crystal & space group & system & theory & computed band gap [eV] & measured \\
\hline
Mo2CrRuN4 & P-3m1 & - & r2SCAN+rVV10 & 0.00 & - \\
monoclinic Si$_{2}$H$_{4}$O$_{2}$SSe & Pc, #7 & - & MS-PBEl & 3.63 & - \\
monoclinic In$_{3}$Al$_{2}$Ga$_{2}$N$_{2}$As$_{5}$ & Cm, #8 & - & AK13 & 0.35 & - \\
half-Heusler ZrPdPb & - & - & QSGW & 0.60 & - \\
tetragonal NaMgAsO$_{4}$ & I$\bar{4}$, #82 & - & HSEsol & 5.79 & - \\
MgHg2S3 & Cm & - & MN15-L & 1.05 & - \\
CrB-type ZrSi & - & +2.25% uniaxial strain along [100], other dimensions held & LDA & 0.00 & unstrained ZrSi (B27, Pnma): band gap 0 eV (metallic, no gap) \\
trigonal Li$_{3}$YAs$_{2}$ & P$\bar{3}$m1, #164 & - & HSE12 & 0.84 & - \\